Q: What does DFT-LDA give for the Ba₂N (11-20) surface [R-3m, no. 166] (5.9 Å thick)?
A: The E_vac − EF is 2.29 eV.

Task: estimate the HSE06 hybrid DFT result for a thin film exposing the (100) face of ZrRh₂ (approximately 11 Å thick) (remark: doubtful: this k-mesh is coarse for a metal).
Answer: E_vac − EF 3.78 eV

Task: estimate the HSE06 hybrid DFT result for the (100) surface of Ca6AuZn5 [Cmmm] (7.7 Å film).
Answer: E_vac − EF 3.07 eV

Task: estimate the SCAN+rVV10 result for the Y₃Pd₂Ga₃Ge (10-10) surface [P-62m, no. 189] (19.1 Å thick).
Answer: E_vac − EF 3.33 eV

Q: What does HSE06 hybrid DFT give for the La₂NiGaSi₂ (010) surface [Imm2, no. 44] (4.2 Å thick)?
A: The E_vac − EF is 2.82 eV.

Task: estimate the r2SCAN meta-GGA result for the Ca₄AuAgN₂ (010) surface [Amm2, no. 38] (8.8 Å thick).
Answer: E_vac − EF 3.00 eV

Task: estimate the vdW-DF2 result for the Ti₂NbGe₆ (001) surface [C222, no. 21] (6.7 Å thick).
Answer: E_vac − EF 4.17 eV

Task: estimate the HSEsol result for the Fe₃Pd₅ (110) surface [P4/mmm, no. 123] (3.8 Å thick).
Answer: E_vac − EF 4.72 eV